First-principles data

Ir2Si [Fm-3m] by DFT-LDA -> C44 46.50 GPa, polycrystalline Poisson's ratio ν (Hill average) 0.378, longitudinal sound velocity v_l (polycrystalline) 4.961 km s⁻¹, polycrystalline transverse sound velocity 2.200 km s⁻¹, Debye temperature from elastic constants 304.2 K
Zr2MoAu [P4/mmm] by PET-MAD-S 1.6 (machine-learned potential) -> C44 48.01 GPa, polycrystalline Poisson's ratio ν (Hill average) 0.329, longitudinal sound velocity v_l (polycrystalline) 4.200 km s⁻¹, polycrystalline transverse sound velocity 2.119 km s⁻¹, Debye temperature from elastic constants 263.7 K